Calculated properties

Task: estimate the r2SCAN result for a (111)-oriented surface of intermetallic Sc4AgIn3 [P4/mmm, No. 123].
Answer: γ_surf 1.19 J/m^2

Q: What does vdW-DF-cx give for a (0001)-oriented surface of Nb2CSe2 [P-3m1, No. 164]?
A: The γ_surf is 0.21 J/m^2.

Task: estimate the r2SCAN result for a (102)-oriented surface of Ga2SnS (gallium tin sulfide) [I-42d, No. 122].
Answer: γ_surf 0.55 J/m^2

Task: estimate the r2SCAN result for a (110)-oriented surface of intermetallic Co4Pd5 [I4/mmm, No. 139].
Answer: γ_surf 1.77 J/m^2

Q: What does r2SCAN+U+rVV10 give for a (001)-oriented surface of Cu5O2(AsO4)2 [P-1, No. 2]?
A: The γ_surf is 0.89 J/m^2.

Task: estimate the r2SCAN+rVV10 result for a (10-17)-oriented surface of Ca2AsI [R-3m, No. 166].
Answer: γ_surf 0.54 J/m^2

Task: estimate the r2SCAN result for the (101) surface of Sc2Ti2N3 [C2/m].
Answer: γ_surf 1.44 J/m^2

Task: estimate the r2SCAN+rVV10 result for a (100)-oriented surface of Cs5P2I2 [Cmce, No. 64].
Answer: γ_surf 0.19 J/m^2